Computed values

Within LDA, Na2Zn3Te4 in P-43m (+1% biaxial strain in the (111) plane) is found to have a hole mass (harmonic mean over directions) of 0.229 m_e, an energy relative to the unstrained cell of 0.457 meV/atom and a mean in-plane stress, positive in tension of 0.273 GPa.

CdZnV2S7 in C2 was studied in PBEsol, where its hole mass (harmonic mean over directions) equals 1.102 m_e.

Within GLLB-SC, zinc-blende ZnSe (+2.4% uniaxial strain along [110], other dimensions held) is found to have a hole mass (harmonic mean over directions) of 0.271 m_e. Measurements on unstrained ZnSe (F-43m) find a hole mass of 0.6 m_e (density-of-states).

ZrSi3C4 in P3m1 was studied in GFN1-xTB (tight binding), where its hole mass (harmonic mean over directions) equals 1.311 m_e, its elastic constant C11 equals 318.6 GPa, its elastic constant C12 equals 103.0 GPa, its elastic constant C13 equals 83.33 GPa and its elastic constant C33 equals 309.4 GPa.

Within TPSS, LuH3O3 in P63 (remark: doubtful: the cell may not be fully relaxed) is found to have a hole mass (harmonic mean over directions) of 1.018 m_e.

Within r2SCAN, ordered In0.25Ga0.5Al0.25Sb in Pm is found to have a hole mass (harmonic mean over directions) of 0.099 m_e.

SrGa2TiO6 in R32 was studied in r2SCAN (remark: doubtful), where its hole mass (harmonic mean over directions) equals 1.973 m_e.

Within PBE+D3(BJ), InGa5N6 in Cm (+3% uniaxial strain along [100]) is found to have a hole mass (harmonic mean over directions) of 0.365 m_e.

MgZnSc4O8 in F-43m was studied in PBEsol, where its hole mass (harmonic mean over directions) equals 1.067 m_e.

Within r2SCAN, ordered Cs0.5Rb0.5AlCl3 in F-43m is found to have a hole mass (harmonic mean over directions) of 0.987 m_e.

Within PBE, SnGeSi2O8 in P3 (+2.4% biaxial strain in the (0001) plane) is found to have a hole mass (harmonic mean over directions) of 2.607 m_e, an energy relative to the unstrained cell of 3.178 meV/atom and a mean in-plane stress, positive in tension of 1.366 GPa.

Within revPBE, Sc2O2S in P63/mmc is found to have a hole mass (harmonic mean over directions) of 0.919 m_e.

Ruddlesden-Popper Sr2TiO4 in I4/mmm (+1% biaxial strain in the (110) plane) was studied in PBE (remark: doubtful), where its hole mass (harmonic mean over directions) equals 1.526 m_e.

Within WC, LuAlO3 in R-3 (on the lattice of ScAlO3) (remark: doubtful) is found to have a hole mass (harmonic mean over directions) of 1.447 m_e.

Pb4Sb2S5Te2 in R-3m (-2.4% uniaxial strain along [1-100]) was studied in rev-vdW-DF2 (remark: doubtful: the gap is so narrow that the bands may be inverted), where its hole mass (harmonic mean over directions) equals 0.097 m_e.

Within GLLB-SC, BeS in P42/mnm is found to have a hole mass (harmonic mean over directions) of 0.692 m_e.

Within PBE, ordered GaSe0.75S0.25 in P3m1 is found to have a hole mass (harmonic mean over directions) of 0.268 m_e.

Within r2SCAN+rVV10, ordered Hf0.75Zr0.25S1.5Se0.5 in Pm (+4.5% biaxial strain in the (001) plane, other dimensions held) is found to have a hole mass (harmonic mean over directions) of 0.748 m_e.

MoSeTe in P-6m2 was studied in LDA (VWN), where its hole mass (harmonic mean over directions) equals 0.761 m_e.

Ge3Sc2Se3Te3 in C2/m (at 1.5 GPa) was studied in r2SCAN (remark: doubtful), where its hole mass (harmonic mean over directions) equals 0.323 m_e.

ordered Sn0.2Si0.8C in R3m (+1.5% biaxial strain in the (10-10) plane, other dimensions held) was studied in GFN1-xTB (tight binding), where its hole mass (harmonic mean over directions) equals 1.129 m_e, its energy relative to the unstrained cell equals 7.771 meV/atom and its mean in-plane stress, positive in tension equals 6.881 GPa.

ScPb2NbO6 in Amm2 (-0.5% biaxial strain in the (001) plane) was studied in PBEsol, where its hole mass (harmonic mean over directions) equals 0.564 m_e, its energy relative to the unstrained cell equals 0.598 meV/atom and its mean in-plane stress, positive in tension equals -1.291 GPa.

Within PBEsol, La2YCu3O6 in C2/m (remark: doubtful) is found to have a hole mass (harmonic mean over directions) of 1.891 m_e.

Pb2Sn2S3Se in R3m (+5.4% shear strain between [0001] and [1-100]) was studied in PBE, where its hole mass (harmonic mean over directions) equals 0.309 m_e, its energy relative to the unstrained cell equals 6.588 meV/atom and its shear stress equals 1.487 GPa.

Within PBE, inverse spinel MgGa2O4 in Imma (+0.75% uniaxial strain along [001]) (remark: doubtful: the differences between the cells may be largely numerical noise or rounding) is found to have a hole mass (harmonic mean over directions) of 0.866 m_e.

Cd3ZnSSe3 in Cm (+3% biaxial strain in the (001) plane) was studied in PBEsol, where its hole mass (harmonic mean over directions) equals 0.215 m_e, its energy relative to the unstrained cell equals 9.217 meV/atom and its mean in-plane stress, positive in tension equals 1.972 GPa.

Ti2SiGeO8 in Immm (+1.5% biaxial strain in the (001) plane) was studied in PBEsol, where its hole mass (harmonic mean over directions) equals 1.654 m_e, its energy relative to the unstrained cell equals 8.476 meV/atom and its mean in-plane stress, positive in tension equals 9.746 GPa.

Within PBE+D3(BJ), ordered W0.5Mo0.5S2 in Pm (+2.25% biaxial strain in the (001) plane, other dimensions held) is found to have a hole mass (harmonic mean over directions) of 0.621 m_e, an energy relative to the unstrained cell of 15.08 meV/atom and a mean in-plane stress, positive in tension of 6.155 GPa.

Within PBE+D4, InGa2AlSe4 in P3m1 (+1% biaxial strain in the (0001) plane) is found to have a hole mass (harmonic mean over directions) of 0.231 m_e.

theta-Al2O3 in C2/m (+1.6% uniaxial strain along [010]) was studied in LDA, where its hole mass (harmonic mean over directions) equals 4.180 m_e, its energy relative to the unstrained cell equals 2.437 meV/atom and its uniaxial stress, positive in tension equals 5.493 GPa.

Within PBEsol, CdZn2Al2O6 in R3m is found to have a hole mass (harmonic mean over directions) of 1.147 m_e.

Sr2HfSnO6 in C2/m was studied in PBEsol, where its hole mass (harmonic mean over directions) equals 1.986 m_e, its shear modulus (Hill average) equals 81.19 GPa, its Young's modulus (Hill average) equals 209.0 GPa, its Poisson's ratio (Hill average) equals 0.287 and its longitudinal speed of sound in a polycrystal equals 6.199 km/s.